Simulation summary

| Compound | Space group | Case | Functional | Remark | Result |
|---|---|---|---|---|---|
| N₃Sc₂Y | I4/mmm | carbon-for-nitrogen substitution (next to 5 Sc and 1 Y), 1/15 substitution | DFT (PBEsol) | - | calculated HOMO-LUMO gap 0.000 eV |
| Ge2BiSb3Se8 | Cm | - | DFT (r2SCAN) | doubtful: the gap is so narrow that the bands may be inverted | mh* (harmonic average over directions) 0.171 m₀ |
| Nb₂W₃ | Fmmm | neutral vacant tungsten site (8-fold site), 35-site supercell | DFT (r2SCAN) | - | average displacement of first-nearest-neighbor atoms away from the defect site -0.044 angstrom; largest atomic shift in the host crystal 0.072 angstrom |
| InN₃ScY | - | (010)-oriented film, film thickness ~7 Å, plane indexed on the ordered lattice, La replacing the outermost Y atoms | DFT (PBE) | - | calculated smallest valence-to-conduction band gap at the same k-point 1.452 eV |